{"compound": "polar Pca2₁ phase of Hf0.75Zr0.25O2 with 3.12 cat.% Ca and compensating vacancies on 1.56% of O sites", "system": "stress-free, one Hf23Zr8CaO63 SQS, homogeneous ferroelectric reversal, oxygen shifting across the cation planes via the Pbcm phase", "method": "HSE06 on r2SCAN+rVV10 geometries", "remark": "not checked against measurements", "polarization switching barrier [meV per formula unit]": 186.1}